Task: estimate the DFT-r2SCAN result for EuB2O3F2 (P31m, trigonal).
Answer: cell volume per atom 9.9 Å³/atom

Task: estimate the DFT-r2SCAN result for NaCa4GaO6 (C2/m).
Answer: cell volume per atom 12.6 Å³/atom

Q: What does DFT-r2SCAN give for MgBe2O3 (Cc)?
A: The cell volume per atom is 8.3 Å³/atom.

Q: What does DFT-r2SCAN give for ZrB (Cmcm)?
A: The cell volume per atom is 13.5 Å³/atom.

Task: estimate the DFT-HSE06 result for UMgBa2O6 (Fm-3m, cubic).
Answer: cell volume per atom 14.7 Å³/atom

Task: estimate the r2SCAN+U result for NiCoF6 (P-1).
Answer: cell volume per atom 11.3 Å³/atom

Q: What does r2SCAN+U give for Co3Ru2Br12 (P31m)?
A: The cell volume per atom is 27.6 Å³/atom.

Q: What does DFT-r2SCAN give for V3NF5 (Pmn21, orthorhombic)?
A: The cell volume per atom is 11.7 Å³/atom.